Crystal	Case	Theory	Remark	Result
2H-AlN	H–Zr complex (Hᵢ–Zr_Al), charge -1, spin 1/2, about Cs symmetry, nucleus: Zr with 1 H at 1.85 Å and 5 N at 2.09 to 2.81 Å, part of the defect and with the most spin	r²SCAN on HSE06 geometries	-	spin density integrated over the atom's Voronoi cell 0.497 electrons
SiO₂/Si(001) stack (structure 3)	Si atom (bonded to 1 H at 1.47 Å and 3 Si at 2.32 to 2.33 Å; bonded to the added H; 2.1 Å into the Si from the interface) at a Si vacancy with added 3 H (charge -1; 3.3 Å into the Si from the interface) in a stack	hybrid DFT (HSE06)	one small model of the interface	silicon partial atomic charge (IAO scheme, ground state) -0.01 e
amorphous Ga-Zn oxide (Ga:Zn = 5:1)	Ga atom (bonded to 5 O; 3.94 Å from the defect) at interstitial H (charge +1; as a hydroxyl; nearest metals Ga at 2.3 Å, Zn at 2.3 Å, Ga at 2.7 Å, Ga at 3.0 Å and Ga at 3.6 Å)	DFT (r2SCAN)	not checked against measurements; a learned potential made the glass; without the cell's charged background, about 0.2 eV higher per unit of positive charge; with the core hole its sign may differ	initial-state ΔBE(Ga 1s) vs. the Ga mean in the defect-free film 0.16 eV; initial-state Ga 1s core-level binding energy shift relative to the same atom in the defect-free structure -0.17 eV
bare (111)-oriented Rh	band of the in-plane vibration of H bonded to three Rh (the higher in wavenumber of 2 such; one mode per cell) at the reacting site before the step Br* + H* → HBr (earlier: HBr dissociates at a bond to H), computational cell 1.0 nm² in area	DFT (PBEsol)	such values missed their lab check in r2SCAN+rVV10	band position (harmonic approximation) 825 cm^-1